Task: estimate the r2SCAN result for a (310) slab of Ag₃Au₇ in C2/m.
Answer: specific surface energy 0.98 J/m^2

Task: estimate the r2SCAN+rVV10 result for a (11-1) slab of TlSb₁₅Br₄₈ in Cm.
Answer: specific surface energy 0.17 J/m^2

Task: estimate the r2SCAN result for a (021) slab of Sc₆GeS₃ in C2/m.
Answer: specific surface energy 1.08 J/m^2

Q: What does r2SCAN give for a (116) slab of ThCo₂Ge₂ in I4/mmm?
A: The specific surface energy is 1.46 J/m^2.

Task: estimate the r2SCAN+rVV10 result for the (100) surface of galena (PbS) in Fm-3m.
Answer: specific surface energy 0.39 J/m^2

Task: estimate the r2SCAN result for a (101) slab of TiCoB₃ in Cmcm (no spin).
Answer: specific surface energy 3.02 J/m^2

Q: What does r2SCAN+rVV10 give for a (10-10) slab of GaN?
A: The specific surface energy is 2.09 J/m^2.

Task: estimate the r2SCAN result for a (22-3) slab of CuSi₁₅B₈P₈ in C2.
Answer: specific surface energy 1.49 J/m^2

Task: estimate the r2SCAN+rVV10 result for the (10-10) surface of wurtzite CdS in P63mc.
Answer: specific surface energy 0.54 J/m^2

Q: What does r2SCAN give for a (110) slab of Rb₁₆Hg₇CrF₃₂ in P4/mmm?
A: The specific surface energy is 0.16 J/m^2.

Task: estimate the r2SCAN result for a (111) slab of ordered Cu₂Hg₀.₁₂₅Zn₀.₈₇₅GeS₄ in P-42m (remark: may be polar).
Answer: specific surface energy 0.58 J/m^2

Task: estimate the r2SCAN result for a (20-1) slab of CuTa₂Te₄ in C2/m.
Answer: specific surface energy 0.03 J/m^2

Q: What does r2SCAN give for a (010) slab of In₃Mo₁₅Se₁₉ in P2₁/m?
A: The specific surface energy is 0.50 J/m^2.

Task: estimate the r2SCAN result for a (310) slab of V₈Cr in I4/mmm.
Answer: specific surface energy 2.61 J/m^2

Task: estimate the r2SCAN result for the (0001) surface of RbBiO3 in R-3.
Answer: specific surface energy 0.21 J/m^2

Q: What does r2SCAN+rVV10 give for the (310) surface of Cd4BeS5 in I-4?
A: The specific surface energy is 0.77 J/m^2.